DFT results

With r2SCAN+U, we obtain for V4ZnCu3O14 (P1) a ΔEf of -1.88 eV atom⁻¹.

Calculations on Ag16GaAl8B7S32 (I-4) with B3LYP yield a ΔEf of -0.69 eV atom⁻¹.